DFT results

WC gives ZrTiGeSi$_3$ (space group C2) (remark: doubtful: it includes the strain energy of another functional's geometry) an energy of formation of -0.58 eV per atom.

MS0 predicts that CuInSn (space group R$\bar{3}$m) (remark: doubtful: it includes the strain energy of another functional's geometry) has an energy of formation of -0.07 eV per atom.

DFT (r2SCAN) gives BaCaGe (space group Pnma) an energy of formation of -0.72 eV per atom.

r2SCAN+D3(BJ) predicts that HfSe$_5$ (space group Cmcm) has an energy of formation of -0.76 eV per atom.

hybrid DFT (HSE06) gives ordered Rb₁.₅K₀.₅ZnPb (space group Pm) an energy of formation of -0.15 eV per atom.

DFT (PBEsol) gives ZrTi3C2S2 (space group P3m1) an energy of formation of -1.40 eV per atom.

DFT (PBEsol) gives Co$_4$PdNi (space group P3m1) an energy of formation of 0.06 eV per atom.

DFT (PBEsol) gives Ta$_3$W$_4$Mo (space group P4/mmm) an energy of formation of -0.10 eV per atom.

MS-PBEl predicts that Nb6Mo5Ru (space group Immm) (remark: doubtful: it includes the strain energy of another functional's geometry) has an energy of formation of -0.19 eV per atom.

r2SCAN+SOC predicts that Lu$_3$ScC$_3$ (space group Cc) (remark: doubtful: it includes the strain energy of another functional's geometry) has an energy of formation of -0.59 eV per atom.

MACE-MPA-0+D3(BJ) (machine-learned potential) gives YAgSe$_2$ (space group P$\bar{3}$m1) an energy of formation of -1.24 eV per atom.

LAK predicts that YClBr$_2$ (space group C2/m) (remark: doubtful: it includes the strain energy of another functional's geometry) has an energy of formation of -2.44 eV per atom.

DFT (PBEsol) predicts that Cd$_2$Hg$_3$S$_2$Se$_3$ (space group Cm) has an energy of formation of -0.34 eV per atom.

MS1 predicts that ordered SnS$_{1.75}$Te$_{0.25}$ (space group Pm) (remark: doubtful: it includes the strain energy of another functional's geometry) has an energy of formation of -0.33 eV per atom.

MACE-MPA-0 (machine-learned potential) predicts that Ag$_2$Cu$_3$ (space group P4/mmm) has an energy of formation of 0.06 eV per atom.

r2SCAN+D3(BJ)-ATM gives Ca$_3$Ir$_2$B (space group C2/c) an energy of formation of -0.51 eV per atom.

DFT (PBEsol) predicts that LiAg$_4$Zn$_4$ (space group I4/mmm) has an energy of formation of -0.11 eV per atom.

PET-OMat-S+D3(BJ) (machine-learned potential) predicts that a 2D form of ordered Hf$_{0.2}$Zr$_{0.8}$Se$_2$ (space group C2/m) (1-layer slab) has an energy of formation of -1.23 eV per atom.

SOGGA gives In$_2$Ga$_2$AsSb$_3$ (space group Amm2) an energy of formation of -0.06 eV per atom.

DFT (PBEsol) predicts that InAl$_3$As$_3$Sb (space group R3m) has an energy of formation of -0.26 eV per atom.

DFT (r2SCAN) predicts that YScNb$_3$C$_4$ (space group Cm) has an energy of formation of -0.73 eV per atom.

r2SCAN+D3(BJ)-ATM predicts that Ca$_3$PdIn$_3$Sn$_2$ (space group P$\bar{6}$2m) has an energy of formation of -0.71 eV per atom.

DFT (r2SCAN) gives Zr$_8$Cu (space group I4/mmm) an energy of formation of 0.07 eV per atom.

vdW-DF2 gives Ba$_4$Sr$_2$Ca$_3$ (space group C2/m) (remark: doubtful: it includes the strain energy of another functional's geometry) an energy of formation of 0.02 eV per atom.